Simulation summary

SnPtS4 (P-3m1) by r2SCAN+rVV10 -> computed minimum vertical band gap 1.724 eV
VReSe2S2, freestanding sheet, +1% in-plane uniaxial strain perpendicular to the shortest lattice vector by PBE -> computed minimum vertical band gap 1.164 eV